1. Al$_{3}$AsP$_{2}$ in Cmc2$_{1}$, #36, hydrogen at an interstitial site: r2SCAN+rVV10, against HSE06's band edges defect's donor level, below the conduction-band bottom 1.45 eV, defect's acceptor level, above the valence-band top 1.11 eV, defect's deepest level, from the nearer band edge 1.11 eV, formation energy of interstitial H⁺ at the valence-band top 1.02 eV
2. YGaTe in P-3m1: r2SCAN formation energy -1.0 eV/atom
3. Al$_{2}$ZnMgGeTe$_{3}$ in Pc, #7: HSE06 magnetic moment 0.0 μB/atom
4. SnSi9 in I-4, (211) surface: r2SCAN (remark: may be polar) surface energy 1.5 J/m2
5. WTaY$_{5}$O$_{12}$ in P$\bar{1}$, #2: r2SCAN bulk modulus 165 GPa
6. Rh$_{4}$CsGe$_{2}$As in P4/nmm, #129: PBEsol volume 20 Å³/atom
7. MgCu$_{2}$SiSe$_{3}$S in Cm, #8: r2SCANh formation energy -0.7 eV/atom
8. NbCu$_{2}$CsSe$_{4}$ in Ama2, #40: HSE06 magnetic moment 0.0 μB/atom